According to LAK, CdGeAs2 (space group P-4m2) has a volume of 26.9 Å³/atom. At the rVV10 level, monoclinic Sn2Pb2S2TeSe (space group Pm, no. 6) ([100] axis strained uniaxially by +2.4%) shows a volume of 30.2 Å³/atom. According to PET-OMat-S (machine-learned potential), Ga2AlNAs2 (space group I-4m2) has a shear modulus (Hill average) of 46.29 GPa, a Young's modulus (Hill average) of 116.8 GPa, an elastic constant C11 of 158.5 GPa, an elastic constant C12 of 32.30 GPa, an elastic constant C13 of 58.57 GPa and an elastic constant C33 of 120.7 GPa. At the GGA-PBEsol level, rhombohedral Hf2Mn3Fe (space group R-3m, no. 166) (uniaxial strain ∥ [0001]: +2%, transverse dimensions constant) (remark: without LO-TO splitting) shows a top optical phonon of 324 cm-1.